Calculated properties

Within r2SCAN, orthorhombic Sn2AuSr (Cmcm) is found to have a unit cell dimension a of 4.708 Å, a cell length b of 20.29 Å, a c of 4.637 Å, a mass density of 7.827 g/cm³, a mean NN distance of 2.930 Å and a mean interatomic distance between tin and its 3 nearest neighbouring atoms of 2.799 Å.
Within RPA@r2SCAN, NbPd (P4/nmm) is found to have a formation energy from the elements of -0.33 eV/atom.
Experimentally, InCl (P213) has a density of 4.19 g/cm³ (yellow form). Within PBEsol, cubic InCl (Fm-3m) is found to have a mass density of 4.047 g/cm³, a mean NN distance of 3.136 Å, a unit cell dimension a of 6.271 Å and a mean interatomic distance between chlorine and its 6 nearest neighbouring atoms of 3.136 Å.
When InAs (Fm-3m) is measured, the bulk modulus is 40.6 GPa (rock-salt, high-pressure phase, extrapolated to zero pressure, EDXD). Within vdW-DF-cx, rock-salt InAs (Fm-3m) is found to have a compression modulus of 68 GPa.
Within r2SCAN, hexagonal SnIn (P-6m2) (1 + 1 superlattice) is found to have a DOS near E_F (about ±0.4 eV) of 0.518 states/eV per atom.
Within PBEsol, monoclinic SnCdPb2Se2S2 (Pm) (1 + 1 superlattice) is found to have an average volume per atom of 24.9 Å³/atom.
pyrite-type IrO2 was studied in optB88-vdW, where its DOS near E_F (about ±0.4 eV) equals 0.623 states/eV per atom.
Within HSE06, rhombohedral Hg2Pb2S3Se (R3m) is found to have a formation energy from the elements of -0.28 eV/atom.